Simulation summary

With mTASK, we obtain for an ordered Mg₀.₅Cd₀.₅S₀.₅Se₀.₅(010) slab (Pmc2₁) (d_slab = 7.2 Å) a theoretical direct band gap of 3.652 eV.